Within ωB97X-D3(BJ), the RC of the gas-phase protolysis Co(acac)2 + HN(CH3)2 -> Co(N(CH3)2)(acac) + Hacac (quartet; Hacac: acetylacetone (enol), acac: acetylacetonate) is found to have an entropy at 298 K and 1 bar relative to the separated reactants of -155.0 J/(mol K), a total Hirshfeld charge on the first reactant's atoms of -0.21 e and a net spin population on the first reactant's atoms of 2.94.
an intermediate in the gas-phase ligand-exchange reaction WOF4 + Al(CH3)2Cl → WOClF3 + Al(CH3)2F (in the singlet state, with the new bonds and those yet to be cleaved) was studied in ωB97X-D3(BJ), where its entropy at 298 K and 1 bar relative to the separated reactants equals -178.2 J/(mol K) and its total Hirshfeld charge on the first reactant's atoms equals -0.08 e.
Within ωB97X-D3(BJ), the exit-channel complex of the gas-phase ligand exchange Ti(CH3)Cl3 + Al(N(CH3)2)3 → Ti(N(CH3)2)(CH3)Cl2 + Al(N(CH3)2)2Cl (singlet spin state) is found to have an entropy at 298 K and 1 bar relative to the separated reactants of -209.4 J/(mol K), a Ti-N distance (additional bond between the two reactants) of 2.14 Å, a Ti-N Mayer bond order (additional bond between the two reactants) of 0.61 and a total Hirshfeld charge on the first reactant's atoms of -0.21 e.
Within ωB97X-D3(BJ), the product complex of the gas-phase ligand exchange Co(Me-amd)2 + SiH2Cl2 → Co(Me-amd)Cl + SiH2ClN(C(CH3)(NCH3))(CH3) (quartet; Me-amd: N,N'-dimethylacetamidinate) is found to have an entropy at 298 K and 1 bar relative to the separated reactants of -176.8 J/(mol K), a total Hirshfeld charge on the first reactant's atoms of 0.25 e and a net spin population on the first reactant's atoms of 2.89.
Within ωB97X-D3(BJ), an intermediate of the gas-phase ligand exchange Nb(CH3O)5 + AlCl3 → Nb(CH3O)4Cl + Al(CH3O)Cl2 (singlet, with both the old and the new bonds) is found to have an entropy at 298 K and 1 bar relative to the separated reactants of -195.1 J/(mol K) and a total Hirshfeld charge on the first reactant's atoms of 0.21 e.
the product complex of the gas-phase protolysis Hf(N(CH3)2)3Cp + HCl → Hf(N(CH3)2)2CpCl + HN(CH3)2 (singlet spin state) was studied in ωB97X-D3(BJ), where its entropy at 298 K and 1 bar relative to the separated reactants equals -174.3 J/(mol K) and its total Hirshfeld charge on the first reactant's atoms equals 0.17 e.
the pre-reactive complex for gas-phase ligand exchange between TiHI3 and BH3 to form TiH2I2 and BH2I (singlet spin state) was studied in ωB97X-D3(BJ), where its entropy at 298 K and 1 bar relative to the separated reactants equals -160.2 J/(mol K), its Ti-B distance (additional bond between the two reactants) equals 2.10 Å, its Ti-B Mayer bond order (additional bond between the two reactants) equals 0.74, its Ti-H distance (additional bond between the two reactants) equals 1.92 Å, its Ti-H Mayer bond order (additional bond between the two reactants) equals 0.30 and its H-B distance (additional bond between the two reactants) equals 1.26 Å.
the product complex (PC) for the ligand exchange InCl3(g) + In(CH3)3(g) → In(CH3)Cl2(g) + In(CH3)2Cl(g) (singlet spin state) was studied in ωB97X-D3(BJ), where its entropy at 298 K and 1 bar relative to the separated reactants equals -172.9 J/(mol K), its Cl-In distance (additional bond between the two reactants) equals 2.59 Å, its Cl-In Mayer bond order (additional bond between the two reactants) equals 0.45 and its total Hirshfeld charge on the first reactant's atoms equals -0.16 e.
the Al(C2H5)3···F pre-reaction complex for gas-phase abstraction leading to Al(CH3CH)(C2H5)2 + HF (doublet state) was studied in ωB97X-D3(BJ), where its entropy at 298 K and 1 bar relative to the separated reactants equals -114.7 J/(mol K), its Al-F distance (additional bond between the two reactants) equals 1.68 Å, its Al-F Mayer bond order (additional bond between the two reactants) equals 1.03, its total Hirshfeld charge on the first reactant's atoms equals 0.33 e and its net spin population on the first reactant's atoms equals 0.98.
Within ωB97X-D3(BJ), an intermediate of the gas-phase ligand exchange VOCl3 + Al(C2H5)3 → VO(C2H5)Cl2 + Al(C2H5)2Cl (singlet, whose only reacting bonds are the old V-Cl and the new V-C) is found to have an entropy at 298 K and 1 bar relative to the separated reactants of -192.5 J/(mol K), a O-Al distance (additional bond between the two reactants) of 1.83 Å, a O-Al Mayer bond order (additional bond between the two reactants) of 0.69 and a total Hirshfeld charge on the first reactant's atoms of -0.29 e.
the reactant complex of the gas-phase protolysis Pt(CH3)2CpF + HF → Pt(CH3)CpF2 + CH4 (singlet) was studied in ωB97X-D3(BJ), where its entropy at 298 K and 1 bar relative to the separated reactants equals -132.0 J/(mol K), its F-H distance (additional bond between the two reactants) equals 1.49 Å, its F-H Mayer bond order (additional bond between the two reactants) equals 0.16 and its total Hirshfeld charge on the first reactant's atoms equals 0.17 e.
the reactant complex of the gas-phase protolysis Cu(hfac)(cod) + HCl → Cu(cod)Cl + Hhfac (singlet; Hhfac: hexafluoroacetylacetone (enol), cod: 1,5-cyclooctadiene, hfac: hexafluoroacetylacetonate) was studied in ωB97X-D3(BJ), where its entropy at 298 K and 1 bar relative to the separated reactants equals -129.9 J/(mol K) and its total Hirshfeld charge on the first reactant's atoms equals 0.06 e.
Within ωB97X-D3(BJ), the reactant complex of the gas-phase oxidative addition Rh(C2H4)(acac) + HF → RhH(C2H4)(acac)F (singlet; acac: acetylacetonate) is found to have an entropy at 298 K and 1 bar relative to the separated reactants of -135.1 J/(mol K) and a total Hirshfeld charge on the first reactant's atoms of -0.05 e.
the Al(CH3)2Cl···O pre-reaction complex for gas-phase abstraction leading to Al(CH2)(CH3)Cl + OH (spin triplet) was studied in ωB97X-D3(BJ), where its entropy at 298 K and 1 bar relative to the separated reactants equals -104.0 J/(mol K), its Al-O distance (additional bond between the two reactants) equals 1.75 Å, its Al-O Mayer bond order (additional bond between the two reactants) equals 1.10, its total Hirshfeld charge on the first reactant's atoms equals 0.28 e and its net spin population on the first reactant's atoms equals 1.02.
Within ωB97X-D3(BJ), the product complex of the gas-phase ligand exchange Ti(N(CH3)2)2Cl2 + Al(CH3)3 → Ti(N(CH3)2)(CH3)Cl2 + Al(N(CH3)2)(CH3)2 (singlet) is found to have an entropy at 298 K and 1 bar relative to the separated reactants of -235.6 J/(mol K), a N-Al distance (additional bond between the two reactants) of 1.94 Å, a N-Al Mayer bond order (additional bond between the two reactants) of 0.56 and a total Hirshfeld charge on the first reactant's atoms of 0.03 e.
the reactant complex of the gas-phase protolysis Ta((CH3)3CN)(N(CH3)2)3 + CH3CH(CH3)OH → Ta(CH3CH(CH3)O)((CH3)3CN)(N(CH3)2)2 + HN(CH3)2 (singlet) was studied in ωB97X-D3(BJ), where its entropy at 298 K and 1 bar relative to the separated reactants equals -176.1 J/(mol K) and its total Hirshfeld charge on the first reactant's atoms equals 0.05 e.
the pre-reactive complex for gas-phase ligand exchange between ZrHCl3 and BH3 to form ZrH2Cl2 and BH2Cl (singlet spin state) was studied in ωB97X-D3(BJ), where its entropy at 298 K and 1 bar relative to the separated reactants equals -151.6 J/(mol K), its Zr-B distance (additional bond between the two reactants) equals 2.28 Å, its Zr-B Mayer bond order (additional bond between the two reactants) equals 0.59, its Zr-H distance (additional bond between the two reactants) equals 2.11 Å, its Zr-H Mayer bond order (additional bond between the two reactants) equals 0.26 and its H-B distance (additional bond between the two reactants) equals 1.25 Å.
Within ωB97X-D3(BJ), the initial complex formed between SiH3N(CH3)2 and CH3C(O)OH in the gas phase before protolytic cleavage to SiH3OC(CH3)(O) and HN(CH3)2 (singlet spin state) is found to have an entropy at 298 K and 1 bar relative to the separated reactants of -162.8 J/(mol K) and a total Hirshfeld charge on the first reactant's atoms of 0.10 e.
the product complex of the gas-phase protolysis Ru(MeCp)2 + HI → Ru(MeCp)I + MeCpH (singlet; MeCpH: 1-methylcyclopentadiene) was studied in ωB97X-D3(BJ), where its entropy at 298 K and 1 bar relative to the separated reactants equals -143.9 J/(mol K) and its total Hirshfeld charge on the first reactant's atoms equals 0.27 e.